First-principles data

When Ag₂RbFrTe₂ [P-3m1] (+1.12% shear strain between [11-20] and [1-100]) is calculated with HSE06 hybrid DFT, the lowest optical phonon at the zone centre (negative if imaginary) is 32.81 cm⁻¹.
We ran DFT (PBEsol) on GaB₃Sb₃As [Pmm2] and found that its lowest optical phonon at the zone centre (negative if imaginary) is 81.37 cm⁻¹.